DFT results

α-cristobalite SiO2(101) with 4.9 Q3 silanols per nm², etch step (*NH)3SiF + HF(g) + H2O(g) → (*NH)2SiF2 + *NH2 + H2O(g) (HF breaking the Si-N back bond, with H2O as the proton's relay; NH in place of three of the site's O neighbours), 1.63 nm² cell
functional: transition-state theory on HSE06-D3(BJ)//r²SCAN+rVV10
remark: r2SCAN+rVV10 missed its lab check on barriers; a lower path may exist
log10 of the unimolecular rate constant in s⁻¹ at 25 °C, adsorbed state to transition state: -11.3
log10 of the unimolecular rate constant in s⁻¹ at 250 °C, adsorbed state to transition state: -1.6
log10 of the unimolecular rate constant in s⁻¹ at 600 °C, adsorbed state to transition state: 3.5

otherwise clean Si(001)-2×1, reaction PHC(CH3)3* → PH* + H* + CH2C(CH3)2(g) (β-hydride elimination; the group's β H atom goes to a surface Si atom that is three or more bonds from its site) at the two atoms of one dimer (Si-PHC(CH3)3 and Si-H), 2.36 nm² cell
functional: transition-state theory on HSE06-D3(BJ)//r²SCAN+rVV10
remark: not checked against measurements; the surface rearranged as it relaxed
log10 k (k in s⁻¹) at 400 °C: -0.8
log10 k (k in s⁻¹) at 600 °C: 2.4
log10 k (k in s⁻¹) at 800 °C: 4.5
log10 k (k in s⁻¹) at 1000 °C: 5.9

Si0.5Ge0.5(100)-(2×1) slab whose dimer atoms each carry one H, reaction Si-H* + BCl3 → Si-BCl2* + HCl (ligand exchange on a hydrogen-ended surface), 1.22 nm² cell
functional: transition-state theory on rev-vdW-DF2//r²SCAN+rVV10
remark: not checked against measurements; one random arrangement of the alloy
log10 of the rate coefficient in s⁻¹ for crossing the barrier out of the adsorbed state at 300 °C: 0.8
log10 of the rate coefficient in s⁻¹ for crossing the barrier out of the adsorbed state at 400 °C: 2.5

hydroxylated monoclinic HfO2(-111) surface with terminal and bridging OH densities of 2.3 and 2.3 nm⁻², respectively, reaction O-H* + HfCp2Me2 → O-Hf(C5H5)2Me* + CH4 (first ligand exchange), 1.31 nm² cell
functional: transition-state theory on r²SCAN+rVV10
remark: this method missed its lab check on barriers
log10 of the rate coefficient in s⁻¹ for crossing the barrier out of the adsorbed state at 100 °C: 8.5
log10 of the rate coefficient in s⁻¹ for crossing the barrier out of the adsorbed state at 200 °C: 9.4
log10 of the rate coefficient in s⁻¹ for crossing the barrier out of the adsorbed state at 300 °C: 10.0
log10 of the rate coefficient in s⁻¹ for crossing the barrier out of the adsorbed state at 400 °C: 10.4

Ge(100)(2×1) with two H atoms per dimer (one on each Ge), etch step (*Ge)2(*GeH)GeF + HF(g) + H2O(g) → (*Ge)2GeF2 + *GeH2 + H2O(g) (HF breaking the Ge-Ge dimer bond, with H2O as the proton's relay), 1.28 nm² cell
functional: transition-state theory on r²SCAN+rVV10
remark: this method missed its lab check on barriers
common logarithm of the rate coefficient in s⁻¹ for crossing the barrier from the adsorbed state at 25 °C: -8.1
common logarithm of the rate coefficient in s⁻¹ for crossing the barrier from the adsorbed state at 250 °C: 0.2
common logarithm of the rate coefficient in s⁻¹ for crossing the barrier from the adsorbed state at 600 °C: 4.7